With GFN1-xTB (tight binding), we obtain for wurtzite InAs (P63mc) a bulk modulus of 53 GPa. Experiment gives InAs (zincblende, F-43m) a bulk modulus of 60 GPa.

With LDA, we obtain for cubic SnZrO3 (Pm-3m, #221) (with the lattice vectors of PbZrO3) a bulk modulus of 177 GPa.

Calculations on orthorhombic Cd2ZnSeTe2 (Imm2, #44) with Stillinger-Weber (force field) yield a bulk modulus of 51 GPa.

Calculations on rhombohedral SrFe2TiO6 (R3, #146) with rigid-ion Morse (force field) yield a bulk modulus of 167 GPa.